DFT results

* uncovered Ru(0001) compared with a SiOCH surrogate, methylated amorphous SiO2 carrying 2.8 Si-bound CH3 and 1.4 OH per nm², initial uptake of bis(ethylcyclopentadienyl)ruthenium after the inhibitor pentanenitrile (100 Pa; a layer with a one-molecule gap in each cell wherever it stays), precursor at 10 Pa: transition-state theory on rev-vdW-DF2//r2SCAN+rVV10 (no better than guessing on published processes) (remark: this method missed its lab check on sticking probabilities; first steps on ideal surfaces, not a film's selectivity; one patch of a glass that a learned potential made; the limits are for a further step that takes 1 s or no time; the slab may have a lower form; this approach missed its lab check on selectivity; uptake on Ru(0001) is rough; uptake on SiOCH may be too high) lower estimate of log10 of the relative uptake rate, Ru(0001) vs. SiOCH, at T = 150 °C 14.9, upper estimate of log10 of the uptake rate on Ru(0001) relative to SiOCH at 150 °C 17.9